## Hf4Ni3As8 in P-4m2
DFT-r2SCAN results
resistivity × MFP, worst axis: 78.8 ×10⁻¹⁶ Ω m²

## B6 Nb2 V1 in P6/mmm, hexagonal
DFT-r2SCAN results
resistivity × MFP, worst axis: 9.63 ×10⁻¹⁶ Ω m²

## La4GeSb2 in I-42d
r2SCAN+rVV10 results
resistivity × MFP, worst axis: 46.5 ×10⁻¹⁶ Ω m²
transport spin polarisation: 22 %

## Rh3 Sc2 Ta1 in Cmmm, orthorhombic
DFT-r2SCAN results
resistivity × MFP, worst axis: 13.7 ×10⁻¹⁶ Ω m²

## Ag1 Au1 Ba4 O1 in Cmcm, orthorhombic
DFT-r2SCAN results
resistivity × MFP, worst axis: 65.1 ×10⁻¹⁶ Ω m²

## C1 In2 Ti2 in R-3m, rhombohedral
DFT-r2SCAN results
resistivity × MFP, worst axis: 64.2 ×10⁻¹⁶ Ω m²

## Co2 Y1 Zn10 in Fmmm, orthorhombic
DFT-r2SCAN results
resistivity × MFP, worst axis: 18.3 ×10⁻¹⁶ Ω m²
transport spin polarisation: 41 %

## Al1 Ba2 Pd1 in R3m, rhombohedral
r2SCAN+rVV10 results
resistivity × MFP, worst axis: 50.5 ×10⁻¹⁶ Ω m²
transport spin polarisation: -25 %

## Ca1 Ir2 Nb1 Zr1 in I-4m2, tetragonal
DFT-r2SCAN results
resistivity × MFP, worst axis: 20.9 ×10⁻¹⁶ Ω m²

## CoPd9Zn2 in P4/mmm
DFT-r2SCAN results
resistivity × MFP, worst axis: 24.2 ×10⁻¹⁶ Ω m²

## As2 Au2 La1 in Cmcm, orthorhombic
DFT-r2SCAN results
resistivity × MFP, worst axis: 77.4 ×10⁻¹⁶ Ω m²

## Be1 Np1 P1 in P6_3/mmc, hexagonal
DFT-r2SCAN results
resistivity × MFP, worst axis: 40.3 ×10⁻¹⁶ Ω m²